* BaCaLa [No. 129], neutral lanthanum vacancy, 24-atom cell, from the pure elements: MS1 (remark: doubtful: it includes the strain energy of another functional's geometry) E_f 1.22 eV
* Hf3SiC [Cmcm], neutral O interstitial, 30-atom cell, from the pure elements: HSE (remark: doubtful: it includes the strain energy of another functional's geometry) E_f -3.50 eV
* (101̄0) Sc₄Ag₂InAl surface [No. 166], 5.6 Å film: r²SCAN surface energy γ 1.34 J/m^2
* Sr2AgGa [Amm2]: r²SCAN mean density of states in a window of roughly ±0.2 eV centred on E_F 0.774 states/eV per atom, mean Fermi velocity ⟨v_F⟩ 4.180 10⁵ m/s
* Ag₃AuO₄ [No. 2]: MACE-MPA-0 (machine-learned potential) alloy formation enthalpy from the C2/c parent compounds AuO and AgO 4.125 meV per atom
* Na₃Ca₃InP₄ [No. 186], aluminum substitutional on indium, 1 in 4: r²SCAN lattice parameter along the a axis 9.307 Å, lattice constant c 7.082 Å, average nearest-neighbor distance at the 4-coordinate dopant site 2.392 Å, change in average atomic volume -1.317 %
* FeIrCo₄ [No. 47]: GGA-PBEsol (remark: not the ground state) bulk modulus B 225 GPa
* (112̄0) Pb₂SnSSe₂ surface [No. 164], 8.5 Å film: HISS calculated band gap E_g 1.52 eV
* (110) LiGaO₂ surface [No. 122], 7.9 Å film: HSE E_vac − E_CBM 2.94 eV
* MoRuAl [I4mm], (110) surface, 4.2 Å film: r2SCAN+SOC surface energy γ 2.63 J/m^2
* (0001) Mg₃YCu₃ surface [No. 176], 10.9 Å film: r²SCAN surface energy γ 1.11 J/m^2
* (101̄0) 2H delafossite AgAlO₂ surface, 7.5 Å film: HSE calculated minimum direct energy gap 3.634 eV
* Hf₂ZrTiN₄ [No. 123], lead substitutional on zirconium, 1 in 4: MGGAC mean density of states in a window of roughly ±0.4 eV centred on E_F 0.343 states/eV per atom
* TaBSe [R-3m], neutral Ta vacancy, 24-atom cell, from the pure elements: OFR2 (remark: doubtful: it includes the strain energy of another functional's geometry) E_f 4.60 eV
* (110) CsCl-type CsH surface [No. 221], 13.1 Å film: HSE calculated minimum direct energy gap 3.481 eV; vs experimental value: CsH (Fm-3m): band gap = 4.4 eV (at zero pressure)
* Bi₂In₂Sb₂Te₉ [No. 8], isolated sheet, 2 layers: r2SCAN+D3(BJ) (remark: doubtful) E_vac − E_CBM 4.88 eV
* Bi₅SbS₃Te₆ [No. 8]: PET-OMAD-S+D3(BJ) (machine-learned potential) lowest zone-center optical phonon frequency (negative if imaginary) 31.72 cm^-1
* In₂S₂Se [No. 166], isolated sheet, 1 layer: r2SCAN+D4 calculated minimum direct energy gap 1.296 eV
* (112̄0) VMoMnFeAl surface [No. 160], 6.1 Å film: HSE mean density of states in a window of roughly ±0.2 eV centred on E_F 0.488 states/eV per atom
* Ga₈TeSe₄S₃ [No. 156], neutral gallium-on-selenium antisite defect (site 2 of 4), 48-atom cell, from the pure elements: r2SCAN+D3(BJ) E_f 3.39 eV
* Ti₃NbMn₄ [No. 47], cadmium substitutional on manganese (next to 4 Nb and 4 Ti), 12.5% Cd: GGA-PBEsol lattice parameter along the a axis 3.016 Å, cell parameter along the b axis 4.392 Å, lattice constant c 8.239 Å, average nearest-neighbor distance at the 8-coordinate dopant site 2.687 Å, change in average atomic volume 4.983 %
* (010) PbCdOCl₂ surface [No. 14], 6.0 Å film: HSEsol E_vac − E_CBM 3.25 eV
* (101̄0) La₂Pd₆Al surface [No. 164], 9.9 Å film: HSE E_vac − E_F 3.13 eV
* InGaAlN₃ [No. 186]: N12 calculated widest gap in the density of states around E_F 1.053 eV, calculated ε(lowest unoccupied) − ε(highest occupied) 1.053 eV